crystal  space group  method  rigidity modulus [GPa]  tensile modulus [GPa]  Poisson's ratio ν  mass per unit volume [g/cm³]  bulk modulus [GPa]  universal anisotropy index A^U
SnIn₃Pt₂Sr₂  Cm, No. 8  DFT-r2SCAN  31.9  81.3  0.27  8.66  56.8  0.77
Pt₂VNb₅  P-4m2, No. 115  DFT-r2SCAN  95.2  248  0.30  11.2  210  0.50
MnBaRbO₄  Pnma, No. 62  r2SCAN+U  24.5  63.9  0.30  4.74  54.1  0.40
BaPdF5  P-1  DFT-r2SCAN  17.5  46.3  0.32  5.42  43.2  2.1
Ga₄ZrSc  Imm2, No. 44  DFT-r2SCAN  66.1  164  0.24  6.56  104  0.20
AgTeSe₄  P2/c, No. 13  r2SCAN+rVV10  5.6  16.0  0.43  5.65  38.3  8.0
Sc2Cu2In  P4/mbm  DFT-r2SCAN  49.6  126  0.27  6.16  93.1  0.34
C₁₄H₁₄MnN₁₀  P2₁/c, No. 14  r2SCAN+rVV10  7.2  19.2  0.33  1.60  14.8  9.0
Zn₄OF₆  P6₃mc, No. 186  DFT-r2SCAN  34.4  95.0  0.38  5.72  132  0.32
InBi₃Ba₄O₁₂  Im-3m, No. 229  DFT-r2SCAN  73.6  184  0.25  7.73  124  0.17
RhAlSr₂O₆  Fm-3m, No. 225  DFT-r2SCAN  106  265  0.26  5.87  182  0.04
In₃Rh₂Ti₂  R-3m, No. 166  DFT-r2SCAN  41.7  112  0.35  8.40  121  0.74
Ga₃RuSr  C2/m, No. 12  DFT-r2SCAN  42.7  110  0.29  6.54  84.6  1.3
Sn₂Mg₂CaSr  P3m1, No. 156  DFT-r2SCAN  30.9  73.1  0.18  4.04  36.4  0.52
AlTa₂B₆  P6/mmm, No. 191  DFT-r2SCAN  169  422  0.24  9.44  271  0.18
PdYBa₂O₆  Fm-3m, No. 225  DFT-r2SCAN  75.0  191  0.27  6.47  141  0.36